Relaxed structures from a DFT study of the reaction O-Sn(OMe)3* + H2O → O-Sn(OH)(OMe)2* + MeOH (co-reactant's ligand exchange; following O-H* + Sn(OMe)4 → O-Sn(OMe)3* + MeOH; the grafted Sn is bonded to two O and one OH of the surface) on hydroxylated β-Ga2O3(010), with 5.8 terminal OH and 5.8 bridging OH per nm²

They can include metastable forms and reference structures, such as a clean host or a free molecule. Learned potentials proposed many of the starting structures, and made any amorphous part.

A slab (C2Ga48H38O91Sn), relaxed in r2SCAN+rVV10 with the first 64 atoms held:
180
Lattice="11.595 0 0 -2.9132 11.8541 0 0 0 27.5" pbc="T T F"
H 0.086 2.013 6
H 5.876 2.017 6.003
H 3.481 5.823 6.08
H 9.279 5.826 6.08
H 0.776 6.104 6.14
H 6.575 6.106 6.142
H 3.143 9.469 6.338
H 8.938 9.467 6.337
O 2.661 6.245 6.365
O 8.458 6.245 6.366
O -0.102 5.953 6.536
O 5.697 5.956 6.537
O 2.764 10.25 6.752
O 8.56 10.249 6.751
O -0.211 1.915 6.909
O 5.583 1.913 6.912
H -0.789 7.461 7.334
H 5.008 7.463 7.335
H 4.661 0.448 7.402
H 10.461 0.448 7.402
H -1.98 11.414 7.382
H 3.818 11.414 7.382
H 4.384 3.201 7.571
H 10.173 3.206 7.567
Ga 0.117 4.928 8.009
Ga 5.914 4.929 8.009
Ga 2.827 6.977 7.999
Ga 8.624 6.977 8
O 1.466 0.061 8.066
O 7.263 0.061 8.067
O -1.32 7.886 8.054
O 4.477 7.888 8.054
O 1.3 11.826 8.139
O 7.098 11.827 8.137
O 1.547 3.789 8.156
O 7.344 3.789 8.156
O 4.306 3.982 8.152
O 10.102 3.982 8.155
O 1.374 8.075 8.207
O 7.172 8.075 8.207
Ga 1.709 9.922 8.244
Ga 7.506 9.922 8.243
Ga 1.116 1.959 8.26
Ga 6.912 1.959 8.261
Ga 2.921 4.041 9.534
Ga 8.717 4.042 9.535
Ga 4.236 1.048 9.645
Ga 10.034 1.049 9.644
O 2.686 2.036 9.598
O 8.483 2.036 9.598
O 0.06 5.902 9.586
O 5.857 5.903 9.587
O 2.857 5.961 9.554
O 8.654 5.961 9.555
Ga -0.029 7.827 9.558
Ga 5.768 7.827 9.558
O 0.17 9.835 9.603
O 5.967 9.835 9.604
Ga -1.381 10.825 9.586
Ga 4.416 10.825 9.586
O 2.834 9.941 9.747
O 8.632 9.941 9.747
O 0.026 1.931 9.768
O 5.823 1.93 9.769
O -1.288 7.876 11.041
O 4.508 7.878 11.042
O 1.539 3.853 11.134
O 7.342 3.852 11.141
O 4.145 3.982 11.054
O 9.939 3.984 11.074
Ga -0.039 4.844 11.082
Ga 5.76 4.84 11.08
Ga 2.901 7.001 11.07
Ga 8.699 6.998 11.073
O 1.33 8.009 11.14
O 7.13 8.006 11.133
O 4.397 11.827 11.141
O 4.275 0.047 11.182
O 10.07 0.049 11.186
Ga 1.323 1.879 11.223
Ga 7.129 1.884 11.209
Ga 1.54 9.991 11.209
Ga 7.35 9.988 11.202
O -1.405 11.82 11.156
Ga 2.98 4.05 12.58
Ga 8.783 4.056 12.613
O 0.031 5.887 12.6
O 5.839 5.883 12.596
O 2.814 5.964 12.588
O 8.614 5.977 12.604
Ga -0.116 7.815 12.565
Ga 5.679 7.8 12.564
O 0.098 9.816 12.637
O 5.898 9.797 12.628
Ga 4.338 1.069 12.716
Ga 10.155 1.071 12.721
O 0.167 1.939 12.75
O 5.95 1.937 12.724
O 2.766 2.062 12.655
O 8.568 2.056 12.677
O 2.708 9.941 12.738
O 8.514 9.935 12.727
Ga -1.475 10.821 12.714
Ga 4.325 10.791 12.662
O 4.279 3.988 14.022
O -1.386 7.899 14.01
O 4.375 7.886 14.005
O 10.009 4.019 14.108
Ga 0.033 4.86 14.124
Ga 5.869 4.864 14.127
Ga 2.804 6.969 14.124
Ga 8.619 7.023 14.116
O 7.024 7.95 14.138
O 4.283 0.045 14.241
O 10.081 0.023 14.237
Ga 7.184 1.892 14.202
O 1.622 3.911 14.182
O 7.431 3.884 14.184
O 1.262 7.975 14.157
Ga 7.241 9.947 14.197
Ga 1.445 9.976 14.222
O 4.399 11.818 14.195
Ga 1.438 1.915 14.268
O -1.445 11.838 14.27
Ga 5.481 7.841 15.523
Ga -0.265 7.869 15.525
O 2.843 2.156 15.621
Ga 3.207 4.009 15.569
O 2.839 5.915 15.644
O 0.104 5.974 15.607
O 5.862 5.956 15.622
O 0.068 9.723 15.574
O 5.853 9.699 15.591
O 5.986 1.857 15.745
O 0.057 2.031 15.654
O 8.599 2.064 15.718
Ga 8.89 4.117 15.679
O 8.715 6.051 15.678
O 8.567 9.816 15.659
Ga 4.404 10.793 15.711
Ga 10.136 1.004 15.789
Ga 4.303 1.061 15.792
O 2.749 9.962 15.789
Ga -1.402 10.789 15.801
H -0.156 2.867 16.149
H -0.307 5.503 16.367
H 5.397 5.458 16.351
H 3.346 6.388 16.357
H 9.237 6.566 16.36
H 8.024 10.12 16.414
H 2.206 10.418 16.485
O 10.399 4.024 16.847
O 4.289 4.294 17.029
O 4.421 7.589 17.017
O 7.478 4.02 17.05
O -1.26 7.595 17.065
O 1.326 11.787 17.23
O 7.273 11.773 17.248
H 3.949 8.371 17.317
O 4.638 11.746 17.306
Sn 7.227 2.002 17.374
H 4.574 3.527 17.544
H -1.549 8.393 17.515
O -1.6 11.461 17.458
H 5.588 11.617 17.568
H 11.061 0.001 17.675
H 10.15 3.711 17.727
H 7.243 5.942 17.739
H -0.725 11.73 17.771
H 4.641 0.421 17.969
C 7.416 4.945 18.139
O 5.567 2.021 18.513
H 8.341 4.931 18.72
O 8.624 2.207 18.78
H 6.578 4.681 18.787
H 5.746 2.217 19.438
H 9.377 0.448 19.604
C 8.751 1.308 19.864
H 7.783 0.927 20.215
H 9.224 1.835 20.698

A slab (C2Ga48H38O91Sn), relaxed in r2SCAN+rVV10 with the first 64 atoms held:
180
Lattice="11.595 0 0 -2.9132 11.8541 0 0 0 27.5" pbc="T T F"
H 0.086 2.013 6
H 5.876 2.017 6.003
H 3.481 5.823 6.08
H 9.279 5.826 6.08
H 0.776 6.104 6.14
H 6.575 6.106 6.142
H 3.143 9.469 6.338
H 8.938 9.467 6.337
O 2.661 6.245 6.365
O 8.458 6.245 6.366
O -0.102 5.953 6.536
O 5.697 5.956 6.537
O 2.764 10.25 6.752
O 8.56 10.249 6.751
O -0.211 1.915 6.909
O 5.583 1.913 6.912
H -0.789 7.461 7.334
H 5.008 7.463 7.335
H 4.661 0.448 7.402
H 10.461 0.448 7.402
H -1.98 11.414 7.382
H 3.818 11.414 7.382
H 4.384 3.201 7.571
H 10.173 3.206 7.567
Ga 0.117 4.928 8.009
Ga 5.914 4.929 8.009
Ga 2.827 6.977 7.999
Ga 8.624 6.977 8
O 1.466 0.061 8.066
O 7.263 0.061 8.067
O -1.32 7.886 8.054
O 4.477 7.888 8.054
O 1.3 11.826 8.139
O 7.098 11.827 8.137
O 1.547 3.789 8.156
O 7.344 3.789 8.156
O 4.306 3.982 8.152
O 10.102 3.982 8.155
O 1.374 8.075 8.207
O 7.172 8.075 8.207
Ga 1.709 9.922 8.244
Ga 7.506 9.922 8.243
Ga 1.116 1.959 8.26
Ga 6.912 1.959 8.261
Ga 2.921 4.041 9.534
Ga 8.717 4.042 9.535
Ga 4.236 1.048 9.645
Ga 10.034 1.049 9.644
O 2.686 2.036 9.598
O 8.483 2.036 9.598
O 0.06 5.902 9.586
O 5.857 5.903 9.587
O 2.857 5.961 9.554
O 8.654 5.961 9.555
Ga -0.029 7.827 9.558
Ga 5.768 7.827 9.558
O 0.17 9.835 9.603
O 5.967 9.835 9.604
Ga -1.381 10.825 9.586
Ga 4.416 10.825 9.586
O 2.834 9.941 9.747
O 8.632 9.941 9.747
O 0.026 1.931 9.768
O 5.823 1.93 9.769
O -1.287 7.876 11.04
O 4.508 7.878 11.042
O 1.539 3.853 11.134
O 7.341 3.852 11.141
O 4.145 3.982 11.054
O 9.939 3.984 11.074
Ga -0.04 4.844 11.082
Ga 5.76 4.84 11.08
Ga 2.901 7 11.07
Ga 8.7 6.998 11.072
O 1.331 8.01 11.14
O 7.13 8.007 11.133
O 4.397 11.828 11.14
O 4.275 0.047 11.182
O 10.07 0.049 11.186
Ga 1.323 1.878 11.223
Ga 7.129 1.885 11.21
Ga 1.541 9.991 11.209
Ga 7.35 9.988 11.203
O -1.406 11.82 11.156
Ga 2.98 4.05 12.58
Ga 8.783 4.055 12.614
O 0.031 5.888 12.6
O 5.839 5.883 12.597
O 2.813 5.964 12.588
O 8.614 5.977 12.602
Ga -0.115 7.816 12.564
Ga 5.679 7.8 12.565
O 0.098 9.816 12.637
O 5.898 9.798 12.628
Ga 4.338 1.068 12.716
Ga 10.154 1.07 12.722
O 5.95 1.937 12.724
O 2.767 2.062 12.655
O 8.568 2.055 12.678
O 2.709 9.941 12.738
O 8.513 9.936 12.727
Ga -1.475 10.821 12.714
Ga 4.325 10.792 12.662
O 0.167 1.938 12.75
O 4.279 3.989 14.022
O -1.386 7.899 14.008
O 4.376 7.885 14.006
O 10.01 4.018 14.108
Ga 0.033 4.861 14.124
Ga 5.87 4.864 14.128
Ga 2.804 6.969 14.124
Ga 8.619 7.024 14.113
O 7.024 7.95 14.138
O 4.283 0.045 14.241
O 10.08 0.023 14.239
Ga 7.184 1.893 14.202
O 1.622 3.911 14.183
O 7.431 3.884 14.183
O 1.262 7.975 14.157
Ga 7.242 9.947 14.198
Ga 1.445 9.975 14.222
O 4.399 11.819 14.195
Ga 1.438 1.915 14.269
O -1.445 11.838 14.271
Ga 5.48 7.841 15.524
Ga -0.266 7.869 15.523
O 2.842 2.155 15.62
Ga 3.206 4.01 15.569
O 2.84 5.916 15.644
O 0.106 5.975 15.606
O 5.866 5.956 15.625
O 0.067 9.723 15.574
O 5.853 9.698 15.591
O 5.985 1.858 15.744
O 0.057 2.031 15.656
O 8.598 2.066 15.718
Ga 8.891 4.118 15.68
O 8.718 6.05 15.674
O 8.567 9.817 15.661
Ga 4.404 10.792 15.711
Ga 10.135 1.004 15.79
Ga 4.303 1.061 15.792
O 2.75 9.96 15.789
Ga -1.402 10.79 15.802
H -0.156 2.867 16.151
H -0.306 5.504 16.367
H 5.401 5.461 16.354
H 3.348 6.391 16.357
H 9.245 6.566 16.354
H 8.023 10.125 16.414
H 2.207 10.417 16.485
O 10.4 4.028 16.847
O 4.285 4.29 17.031
O 4.418 7.588 17.017
O 7.478 4.02 17.05
O -1.265 7.59 17.061
O 1.33 11.787 17.23
O 7.273 11.769 17.246
H 3.944 8.369 17.312
O 4.635 11.746 17.305
Sn 7.226 2.003 17.373
H 4.567 3.519 17.543
H -1.567 8.386 17.508
O -1.599 11.464 17.459
H 5.585 11.617 17.568
H 11.057 0.002 17.679
H 10.15 3.721 17.729
H 7.395 5.956 17.735
H -0.722 11.731 17.772
H 4.644 0.422 17.97
C 7.39 4.945 18.138
O 5.567 2.024 18.514
H 6.446 4.788 18.664
O 8.631 2.2 18.772
H 8.223 4.813 18.832
H 5.746 2.234 19.435
H 9.363 0.436 19.606
C 8.749 1.306 19.862
H 7.777 0.939 20.217
H 9.23 1.832 20.691

A slab (C2Ga48H38O91Sn), relaxed in r2SCAN+rVV10 with the first 64 atoms held:
180
Lattice="11.595 0 0 -2.9132 11.8541 0 0 0 27.5" pbc="T T F"
H 0.086 2.013 6
H 5.876 2.017 6.003
H 3.481 5.823 6.08
H 9.279 5.826 6.08
H 0.776 6.104 6.14
H 6.575 6.106 6.142
H 3.143 9.469 6.338
H 8.938 9.467 6.337
O 2.661 6.245 6.366
O 8.458 6.245 6.366
O -0.102 5.953 6.536
O 5.697 5.956 6.538
O 2.764 10.25 6.752
O 8.56 10.249 6.75
O -0.211 1.915 6.909
O 5.583 1.913 6.912
H -0.789 7.461 7.334
H 5.008 7.463 7.335
H 4.661 0.448 7.402
H 10.461 0.448 7.402
H -1.98 11.414 7.382
H 3.818 11.414 7.382
H 4.384 3.201 7.571
H 10.173 3.206 7.567
Ga 0.117 4.928 8.009
Ga 5.914 4.929 8.009
Ga 2.827 6.977 7.999
Ga 8.624 6.977 8
O 1.466 0.061 8.066
O 7.262 0.062 8.067
O -1.32 7.886 8.054
O 4.476 7.888 8.054
O 1.3 11.826 8.138
O 7.098 11.827 8.137
O 1.547 3.789 8.156
O 7.344 3.789 8.156
O 4.306 3.982 8.152
O 10.102 3.982 8.155
O 1.374 8.075 8.206
O 7.172 8.075 8.206
Ga 1.709 9.922 8.244
Ga 7.506 9.922 8.244
Ga 1.116 1.959 8.26
Ga 6.912 1.959 8.261
Ga 2.921 4.041 9.534
Ga 8.717 4.042 9.535
Ga 4.236 1.048 9.644
Ga 10.034 1.049 9.644
O 2.686 2.036 9.598
O 8.483 2.036 9.598
O 0.06 5.902 9.586
O 5.857 5.903 9.587
O 2.857 5.961 9.554
O 8.654 5.961 9.554
Ga -0.03 7.827 9.558
Ga 5.768 7.827 9.558
O 0.17 9.834 9.603
O 5.967 9.835 9.604
Ga -1.381 10.825 9.586
Ga 4.416 10.825 9.586
O 2.834 9.941 9.747
O 8.632 9.941 9.747
O 0.026 1.931 9.768
O 5.823 1.93 9.769
O -1.288 7.876 11.04
O 4.508 7.88 11.043
O 1.539 3.852 11.134
O 7.341 3.853 11.141
O 4.145 3.983 11.055
O 9.938 3.985 11.074
Ga -0.04 4.843 11.081
Ga 5.76 4.841 11.081
Ga 2.901 7.001 11.07
Ga 8.699 6.998 11.072
O 1.329 8.009 11.139
O 7.13 8.008 11.134
O 4.398 11.828 11.138
O 4.275 0.046 11.181
O 10.07 0.049 11.189
Ga 1.323 1.879 11.223
Ga 7.13 1.886 11.21
Ga 1.538 9.991 11.207
Ga 7.35 9.989 11.203
O -1.405 11.82 11.156
Ga 2.98 4.052 12.581
Ga 8.783 4.055 12.615
O 0.031 5.886 12.599
O 5.838 5.885 12.598
O 2.816 5.967 12.59
O 8.613 5.977 12.601
Ga -0.115 7.813 12.563
Ga 5.679 7.8 12.567
O 0.097 9.815 12.636
O 5.897 9.799 12.631
Ga 4.34 1.069 12.715
Ga 10.154 1.067 12.729
O 5.952 1.935 12.724
O 2.767 2.061 12.653
O 8.569 2.053 12.677
O 2.708 9.937 12.733
O 8.511 9.94 12.731
Ga -1.475 10.821 12.713
Ga 4.322 10.79 12.655
O 0.168 1.934 12.75
O 4.28 3.988 14.021
O -1.385 7.898 14.008
O 4.377 7.89 14.012
O 10.007 4.019 14.109
Ga 0.032 4.858 14.122
Ga 5.87 4.865 14.129
Ga 2.805 6.97 14.127
Ga 8.619 7.025 14.112
O 7.024 7.952 14.14
O 4.282 0.043 14.238
Ga 7.186 1.891 14.205
O 1.625 3.912 14.178
O 7.431 3.887 14.18
O 1.262 7.973 14.155
Ga 7.235 9.948 14.199
Ga 1.444 9.975 14.218
O 4.402 11.812 14.187
O 10.085 0.023 14.255
Ga 1.442 1.917 14.265
O -1.444 11.836 14.272
Ga 5.482 7.838 15.529
Ga -0.262 7.865 15.522
O 0.061 2.037 15.645
O 2.844 2.154 15.618
Ga 3.212 4.009 15.57
O 2.842 5.914 15.646
O 0.106 5.972 15.604
O 5.867 5.956 15.627
O 0.068 9.721 15.575
O 5.863 9.698 15.61
O 8.575 9.812 15.649
O 5.989 1.851 15.743
O 8.592 2.065 15.703
Ga 8.882 4.117 15.683
O 8.717 6.053 15.673
Ga 4.399 10.78 15.695
Ga 10.134 1.017 15.798
Ga 4.307 1.061 15.792
O 2.744 9.951 15.777
Ga -1.394 10.789 15.798
H -0.142 2.867 16.152
H -0.311 5.5 16.362
H 5.404 5.457 16.355
H 3.348 6.389 16.361
H 9.243 6.566 16.353
H 8.047 9.997 16.443
H 2.206 10.409 16.475
O 10.394 4.03 16.845
O 7.461 4.024 17.045
O 4.29 4.283 17.032
O 4.419 7.583 17.022
O -1.257 7.59 17.062
O 1.319 11.783 17.226
H 3.952 8.363 17.332
O 4.595 11.725 17.292
O 10.174 0.091 17.365
Sn 7.228 2.001 17.383
H 4.603 3.499 17.511
H -1.509 8.382 17.546
O -1.644 11.44 17.458
H 5.513 11.557 17.605
H 11.108 0.012 17.658
H 10.136 3.759 17.736
H 7.596 5.933 17.806
H -0.793 11.751 17.797
H 4.653 0.428 17.949
C 7.373 4.926 18.154
O 5.556 2.06 18.484
H 6.352 4.914 18.541
H 9.289 1.402 18.632
O 8.648 2.117 18.767
H 8.073 4.641 18.943
C 5.586 2.3 19.892
H 5.111 3.262 20.108
H 6.606 2.312 20.282
H 5.026 1.513 20.405

A slab (C2Ga48H38O91Sn), relaxed in r2SCAN+rVV10 with the first 64 atoms held:
180
Lattice="11.595 0 0 -2.9132 11.8541 0 0 0 27.5" pbc="T T F"
H 0.086 2.013 6
H 5.876 2.017 6.003
H 3.481 5.823 6.08
H 9.279 5.826 6.08
H 0.776 6.104 6.14
H 6.575 6.106 6.142
H 3.143 9.469 6.338
H 8.938 9.467 6.337
O 2.661 6.245 6.365
O 8.458 6.245 6.366
O -0.102 5.953 6.536
O 5.697 5.956 6.537
O 2.764 10.25 6.752
O 8.56 10.249 6.751
O -0.211 1.915 6.909
O 5.583 1.913 6.912
H -0.789 7.461 7.334
H 5.008 7.463 7.335
H 4.661 0.448 7.402
H 10.461 0.448 7.402
H -1.98 11.414 7.382
H 3.818 11.414 7.382
H 4.384 3.201 7.571
H 10.173 3.206 7.567
Ga 0.117 4.928 8.009
Ga 5.914 4.929 8.009
Ga 2.827 6.977 7.999
Ga 8.624 6.977 8
O 1.466 0.061 8.066
O 7.263 0.061 8.067
O -1.32 7.886 8.054
O 4.477 7.888 8.054
O 1.3 11.826 8.139
O 7.098 11.827 8.137
O 1.547 3.789 8.156
O 7.344 3.789 8.156
O 4.306 3.982 8.152
O 10.102 3.982 8.155
O 1.374 8.075 8.207
O 7.172 8.075 8.207
Ga 1.709 9.922 8.244
Ga 7.506 9.922 8.243
Ga 1.116 1.959 8.26
Ga 6.912 1.959 8.261
Ga 2.921 4.041 9.534
Ga 8.717 4.042 9.535
Ga 4.236 1.048 9.645
Ga 10.034 1.049 9.644
O 2.686 2.036 9.598
O 8.483 2.036 9.598
O 0.06 5.902 9.586
O 5.857 5.903 9.587
O 2.857 5.961 9.554
O 8.654 5.961 9.555
Ga -0.029 7.827 9.558
Ga 5.768 7.827 9.558
O 0.17 9.835 9.603
O 5.967 9.835 9.604
Ga -1.381 10.825 9.586
Ga 4.416 10.825 9.586
O 2.834 9.941 9.747
O 8.632 9.941 9.747
O 0.026 1.931 9.768
O 5.823 1.93 9.769
O -1.288 7.877 11.04
O 4.508 7.88 11.043
O 1.539 3.853 11.134
O 7.341 3.852 11.141
O 4.145 3.983 11.055
O 9.938 3.984 11.074
Ga -0.04 4.843 11.081
Ga 5.76 4.841 11.081
Ga 2.901 7.001 11.07
Ga 8.699 6.998 11.072
O 1.33 8.009 11.139
O 7.13 8.008 11.134
O 4.397 11.828 11.138
O 4.275 0.046 11.182
O 10.07 0.049 11.189
Ga 1.323 1.879 11.223
Ga 7.13 1.886 11.21
Ga 1.539 9.991 11.207
Ga 7.35 9.989 11.203
O -1.405 11.82 11.156
Ga 2.98 4.052 12.581
Ga 8.783 4.055 12.616
O 0.032 5.886 12.599
O 5.838 5.885 12.598
O 2.817 5.967 12.59
O 8.613 5.978 12.601
Ga -0.115 7.813 12.563
Ga 5.679 7.8 12.566
O 0.097 9.815 12.636
O 5.897 9.799 12.631
Ga 4.34 1.069 12.716
Ga 10.154 1.068 12.729
O 0.168 1.934 12.75
O 5.952 1.935 12.725
O 2.767 2.061 12.653
O 8.569 2.054 12.677
O 2.708 9.938 12.733
O 8.511 9.939 12.73
Ga -1.474 10.82 12.713
Ga 4.322 10.79 12.656
O 4.28 3.988 14.022
O -1.384 7.898 14.008
O 4.377 7.891 14.011
O 10.007 4.019 14.109
Ga 0.032 4.857 14.122
Ga 5.87 4.864 14.129
Ga 2.807 6.97 14.127
Ga 8.62 7.026 14.111
O 7.024 7.952 14.139
O 4.283 0.043 14.238
Ga 7.186 1.891 14.206
O 1.625 3.912 14.179
O 7.431 3.887 14.18
O 1.263 7.973 14.155
Ga 7.236 9.949 14.198
Ga 1.444 9.975 14.217
O 4.401 11.812 14.188
O 10.087 0.024 14.254
Ga 1.443 1.917 14.265
O -1.445 11.836 14.271
Ga 5.484 7.838 15.529
Ga -0.26 7.865 15.521
O 0.062 2.037 15.644
O 2.844 2.153 15.617
Ga 3.21 4.008 15.571
O 2.843 5.915 15.645
O 0.106 5.971 15.604
O 5.868 5.957 15.626
O 0.069 9.721 15.574
O 5.865 9.699 15.609
O 8.576 9.809 15.647
O 5.989 1.852 15.745
O 8.593 2.065 15.703
Ga 8.882 4.116 15.683
O 8.717 6.054 15.672
Ga 4.4 10.78 15.697
Ga 10.135 1.017 15.798
Ga 4.308 1.061 15.792
O 2.745 9.95 15.778
Ga -1.395 10.788 15.798
H -0.141 2.866 16.152
H -0.31 5.501 16.363
H 5.405 5.46 16.355
H 3.349 6.389 16.36
H 9.243 6.566 16.351
H 8.049 9.982 16.443
H 2.207 10.408 16.476
O 10.392 4.03 16.846
O 7.46 4.024 17.045
O 4.286 4.284 17.034
O 4.423 7.586 17.022
O -1.254 7.593 17.063
O 1.317 11.785 17.227
H 3.956 8.367 17.33
O 4.595 11.723 17.295
O 10.176 0.093 17.366
Sn 7.231 2.001 17.384
H 4.585 3.508 17.532
O -1.641 11.438 17.458
H -1.497 8.385 17.55
H 5.514 11.556 17.608
H 11.11 0.011 17.657
H 10.133 3.758 17.736
H 7.655 5.923 17.822
H -0.787 11.746 17.794
H 4.654 0.429 17.949
C 7.364 4.927 18.153
O 5.565 2.047 18.498
H 6.327 4.964 18.491
H 9.299 1.408 18.627
O 8.65 2.114 18.768
H 8.014 4.605 18.97
C 5.645 2.17 19.918
H 5.982 3.168 20.213
H 6.333 1.438 20.348
H 4.646 2.006 20.327
